DFT results

According to r²SCAN, La2YBiO4Te2 in Amm2 (-3% [010] uniaxial strain, lateral dimensions fixed) has a theoretical minimum direct band gap of 1.721 eV.

According to BEEF-vdW, CeIr3 in R-3m has a D(E) averaged from about 0.4 eV below to about 0.4 eV above EF of 1.909 states/eV per atom.